Simulation summary

Crystal; System; Theory; Remark; Result
polar orthorhombic (Pca21) HfO2 with Gd on 3.12% of the cation sites and Ta on 3.12% of the cation sites; stress-free, one quasi-random Hf30GdTaO64 cell, uniform polarization reversal with oxygen crossing the cation planes, through Pbcm; r2SCAN+rVV10; "this method missed its lab check; real films switch at far lower fields"; "intrinsic coercive field from the path's steepest slope (forward) 18.0 MV/cm; intrinsic coercive field from the path's steepest slope (backward) 18.7 MV/cm"
adsorbed CCHCHO on Ru(0001); -; r2SCAN+rVV10//rev-vdW-DF2; the same calculation in rev-vdW-DF2 missed its lab check; formation energy (against CH4(g), H2O(g) and H2(g)) 2.95 eV
the reaction Al(CH3)2* → Al(CH3)* + CH3* on Al/Ir-terminated IrAl(110); -; harmonic transition-state theory on rev-vdW-DF2; this method missed its lab check on barriers; "log10 of the forward rate constant in s⁻¹ (200 °C) 11.0; log10 of the forward rate constant in s⁻¹ (300 °C) 11.3; log10 of the forward rate constant in s⁻¹ (400 °C) 11.6; log10 of the backward rate constant in s⁻¹ (300 °C, per site at unit coverages) 6.8"
isolated system of one neutral sulfur atom and one neutral barium atom; lowest electronic state found, relative to the separate atoms; scalar-relativistic Hartree-Fock; not checked against measurements; "interaction energy (0.25 Å apart) 9243.3 eV; interaction energy (0.3 Å apart) 6131.5 eV; interaction energy (0.35 Å apart) 4132.3 eV; interaction energy (0.4 Å apart) 2899.7 eV; interaction energy (0.45 Å apart) 2112.3 eV; interaction energy (0.5 Å apart) 1586.7 eV"
methylated amorphous SiO2 as a model for SiOCH, with 2.8 Si–CH3 nm⁻² and 1.4 OH nm⁻²; reaction OH* + EtSH → SEt* + H2O (EtSH = ethanethiol), 1.45 nm² cell, gas at 10 Pa; transition-state theory on rev-vdW-DF2//r2SCAN+rVV10; "this method missed its lab check on sticking probabilities; one patch of a glass that a learned potential made; the slab may have a lower form; with estimated vibrations"; "log10 of the net rate per site in s⁻¹, ignoring competing reactions (150 °C) -12.7; log10 of the net rate per site in s⁻¹, ignoring competing reactions (250 °C) -10.3; log10 of the net rate per site in s⁻¹, ignoring competing reactions (350 °C) -8.7; log10 of the net rate per site in s⁻¹, ignoring competing reactions (450 °C) -7.5"
fcc-Cu(111)/H/fcc-Cu(111) with an interfacial H areal density of 12 nm⁻²; listed from the bottom up, close-packed rows parallel, the two leads aligned; RPBE; "the same calculation in r2SCAN missed its lab check; an idealized interface"; work of separation (at the weakest cut) 1.16 J/m²
hydroxylated m-HfO2(-111) with terminal and bridging OH coverages of 2.3 and 2.3 nm⁻²; "surface O atom (bonded to 3 Hf, and to Hf of the adsorbate; 1.3 Å below the adsorbate-free surface's top heavy atom) beside reacted Hf(NMe2)4 (split into C6H18HfN3 (on Hf and O) and C2H7N (with H from the slab, with no bond to the surface)), coverage 0.76 per nm²"; r2SCAN ΔSCF on r2SCAN+rVV10 geometries; "its lab check passed, but had no case like this; other products may be lower"; "core-level O 1s binding energy (from the vacuum level of the adsorbate-free surface, calibrated to one measured line) 535.14 eV; core-level O 1s binding-energy shift (relative to the substrate's own line) -0.06 eV; initial-state part of the O 1s shift (relative to the substrate's own line) -0.05 eV; final-state (screening) part of the O 1s shift (relative to the substrate's own line) -0.01 eV"
clean C54-TiSi2(001); MoCl5 adsorbed, 1.57 nm² cell; transition-state theory on rev-vdW-DF2//r2SCAN+rVV10; "not checked against measurements; the slab has a lower form"; "Arrhenius activation energy of molecular desorption (250 °C) 6.90 eV; log10 of the rate constant of molecular desorption in s⁻¹ (150 °C) -63.2; log10 of the rate constant of molecular desorption in s⁻¹ (250 °C) -47.4; log10 of the rate constant of molecular desorption in s⁻¹ (350 °C) -36.8; log10 of the rate constant of molecular desorption in s⁻¹ (450 °C) -29.1"